Simulation summary

According to r2SCAN, MgAg2TeSe4 (No. 74) (62% unlike-species pairs, Imma ordering) has a density of 6.374 g/cm³, a mean distance to the nearest neighbour of 2.786 Å, a lattice constant a of 7.951 Å, a lattice constant b of 11.25 Å and a lattice constant c of 7.964 Å. At the rev-vdW-DF2 level, the tantalum tungsten molybdenum selenide TaWMo2Se8 (No. 187) (-1.5% (0001) biaxial strain) shows a computed band gap of 0.00 eV. According to HSE06, intermetallic Nb3Zr2W3 (No. 71) has a density of states within about 0.2 eV of the Fermi level of 0.773 states/eV per atom. At the BEEF-vdW level, Nd2Co2Al (Immm) (at 5 GPa) shows a density of states within about 0.2 eV of the Fermi level of 1.488 states/eV per atom, a spin polarisation near the Fermi level of 51.18 % and a largest spin moment on one atom of 3.092 μB. At the LDA level, the tungsten tin sulfide WSn2S6 (No. 12) shows a density of states within about 0.2 eV of the Fermi level of 0.525 states/eV per atom. According to HSE06, BaPbTi2O6 (Pmm2) has a volume of 12.7 Å³/atom. At the MS-B86bl level, the cadmium hafnium fluoride CdHfF6 (No. 148) shows a formation energy of -3.08 eV/atom. At the r2SCAN level, SnBi4S7 (Cm) shows a hole mass (harmonic mean over directions) of 0.464 m_e. At the PBEsol level, Ba4P2S (Fd-3m) shows a computed smallest direct gap of 1.038 eV. At the r2SCAN level, intermetallic Mo3Rh (No. 223) ((110)-plane biaxial strain: +1.5%, cell clamped out of plane) shows a density of states within about 0.2 eV of the Fermi level of 1.284 states/eV per atom, an energy relative to the unstrained cell of 12.29 meV/atom and a mean in-plane stress, positive in tension of 8.623 GPa. According to PBEsol, MnIr8 (I4/mmm) has a density of states within about 0.2 eV of the Fermi level of 0.857 states/eV per atom, a spin polarisation near the Fermi level of 4.21 %, a shear modulus (Hill average) of 232.2 GPa, a Young's modulus (Hill average) of 572.0 GPa, an elastic constant C11 of 692.7 GPa and an elastic constant C12 of 138.8 GPa. At the r2SCAN level, YAgSSe (No. 4) (pressure: 4 GPa) shows a computed band gap of 1.36 eV.